DFT results

compound & symmetry & method & mean electron effective mass [m_e] \\
\hline
TlIF$_{6}$ & R-3m & LDA & 1.24 \\